| Crystal | Space group | Theory | Result |
|---|---|---|---|
| Hf5TaRh4 | P4/mmm | r2SCAN | shortest Hf–Rh bond length 2.78 Å; shortest Hf–Ta bond length 2.94 Å |
| K2PmYS4 | P2/m | r²SCAN+rVV10 | shortest Y–S bond length 2.77 Å; shortest Pm–S bond length 2.82 Å; shortest K–S bond length 3.16 Å |
| BaMgAu2Al | No. 119 | r2SCAN | shortest Au–Al bond length 2.68 Å; shortest Mg–Au bond length 2.68 Å; shortest Ba–Au bond length 3.52 Å |
| ScCo2C | No. 180 | r2SCAN | shortest Co–C bond length 1.86 Å; shortest Sc–C bond length 2.63 Å |
| CaMn3N3 | No. 11 | r2SCAN | shortest Mn–N bond length 1.94 Å; shortest Ca–N bond length 2.47 Å |
| Hf4Cu2In5 | P2/m | r2SCAN | closest Cu–Cu contact distance 2.55 Å; shortest Hf–Cu bond length 2.69 Å; shortest Cu–In bond length 2.78 Å; closest In–In contact distance 2.95 Å |
| Cr8Ru | No. 139 | r2SCAN | closest Cr–Cr contact distance 2.52 Å; shortest Cr–Ru bond length 2.59 Å |
| Rb2PdMoS4 | No. 70 | r²SCAN+rVV10 | shortest Mo–S bond length 2.24 Å; shortest Pd–S bond length 2.40 Å; shortest Rb–S bond length 3.34 Å |
| RuOClF | No. 44 | r²SCAN+rVV10 | shortest Ru–O bond length 1.83 Å; shortest Ru–F bond length 2.11 Å; shortest Ru–Cl bond length 2.30 Å |
| Sr2UMoO6 | No. 14 | r²SCAN+U | shortest Mo–O bond length 2.13 Å; shortest U–O bond length 2.15 Å; shortest Sr–O bond length 2.51 Å |
| RbPaOCl4 | No. 12 | r²SCAN+rVV10 | shortest Pa–O bond length 2.08 Å; shortest Pa–Cl bond length 2.60 Å; shortest Rb–Cl bond length 3.35 Å |
| Zn4Ni5Te3O18 | No. 15 | r²SCAN+U | shortest Zn–O bond length 1.89 Å; shortest Te–O bond length 1.90 Å; shortest Ni–O bond length 1.96 Å |